r2SCAN+rVV10 predicts that an isolated slab with 6 metal-atom layers built from bulk ferroelectric Pca21 Hf0.5Zr0.5O2 in the (111) orientation (polar axis c, Hf and Zr in alternate planes, with 1 × (OH⁻ added on the positive face and H⁺ added on the negative face), doped with 1 Ge for Hf per 45 Å² cell, dopants in the middle layers) (remark: not checked against measurements) has an average change in bond vectors upon doping, cation layer 1 counted from the polarization-positive face of 0.01 Å, an average change in bond vectors upon doping, cation layer 2 counted from the polarization-positive face of 0.02 Å, an average change in bond vectors upon doping, cation layer 3 counted from the polarization-positive face of 0.08 Å, an average change in bond vectors upon doping, cation layer 4 counted from the polarization-positive face of 0.22 Å, an average change in bond vectors upon doping, cation layer 5 counted from the polarization-positive face of 0.08 Å and an average change in bond vectors upon doping, cation layer 6 counted from the polarization-positive face of 0.02 Å.

r2SCAN+rVV10 predicts that a free-standing (-111) slab of monoclinic (P21/c) Hf0.5Zr0.5O2 with 6 cation layers (Hf and Zr in alternate planes, bare, doped with 1 Ca for Hf and 1 O vacancy per 44 Å² cell, dopants in the second cation layer) (remark: not checked against measurements; includes a move of the O vacancy to the surface) has a layer-resolved mean bond-vector change on doping, cation layer 1 from the dopant side of 0.81 Å, a layer-resolved mean bond-vector change on doping, cation layer 2 from the dopant side of 0.38 Å, a layer-resolved mean bond-vector change on doping, cation layer 3 from the dopant side of 0.14 Å, a layer-resolved mean bond-vector change on doping, cation layer 4 from the dopant side of 0.07 Å, a layer-resolved mean bond-vector change on doping, cation layer 5 from the dopant side of 0.03 Å and a layer-resolved mean bond-vector change on doping, cation layer 6 from the dopant side of 0.02 Å.

r2SCAN+rVV10 predicts that a free-standing TiO2(110) thin film (rutile, P42/mnm, 6 cation layers) (2×1 cell, bare, doped with 1 Y for Ti and 1 interstitial H per 38 Å² cell, dopants in the outermost cation layer) (remark: not checked against measurements) has a layer-resolved mean bond-vector change on doping, cation layer 1 from the dopant side of 0.23 Å, a layer-resolved mean bond-vector change on doping, cation layer 2 from the dopant side of 0.08 Å, a layer-resolved mean bond-vector change on doping, cation layer 3 from the dopant side of 0.04 Å, a layer-resolved mean bond-vector change on doping, cation layer 4 from the dopant side of 0.02 Å, a layer-resolved mean bond-vector change on doping, cation layer 5 from the dopant side of 0.01 Å and a layer-resolved mean bond-vector change on doping, cation layer 6 from the dopant side of 0.00 Å.

r2SCAN+rVV10 gives a free-standing (-111) slab of monoclinic (P21/c) ZrO2 with 6 cation layers (bare, doped with 1 Nb for Zr and 1 N for O per 44 Å² cell, dopants in the outermost cation layer) (remark: not checked against measurements) a layer-resolved mean bond-vector change on doping, cation layer 1 from the dopant side of 0.10 Å, a layer-resolved mean bond-vector change on doping, cation layer 2 from the dopant side of 0.04 Å, a layer-resolved mean bond-vector change on doping, cation layer 3 from the dopant side of 0.02 Å, a layer-resolved mean bond-vector change on doping, cation layer 4 from the dopant side of 0.01 Å, a layer-resolved mean bond-vector change on doping, cation layer 5 from the dopant side of 0.01 Å and a layer-resolved mean bond-vector change on doping, cation layer 6 from the dopant side of 0.01 Å.